Simulation summary

Compound & Case & Functional & Remark & Net s spin on the atom (in its PAW sphere) [electrons] & Net p spin on the atom (in its PAW sphere) [electrons] & Net d spin on the atom (in its PAW sphere) [electrons] \\
\hline
InGaZnO$_4$ in a low-density amorphous state at 5.53 g/cm³ & In atom (neighbours O at 2.05, 2.11, 2.16, 2.18, 2.24 and 2.36 Å; nearest metal Zn at 2.98 Å; 4.3 Å from the defect) at interstitial H (charge 0; as H on metal; nearest metals Zn at 1.8 Å, Zn at 1.8 Å, Zn at 3.4 Å, Zn at 3.4 Å and Ga at 3.5 Å) & HSE06 on r²SCAN geometries & a learned potential made the glass; this form is never the stable one in HSE06 & -0.001 & 0.000 & 0.001 \\